Computed values

| compound | functional | remark | formation energy for charge state q = 0, with F2 gas as the source [eV] |
|---|---|---|---|
| isolated F adatom on a freestanding 2H-phase MoS2 monolayer biaxially stretched by 2% | r2SCAN+rVV10 | not checked against measurements | -0.56 |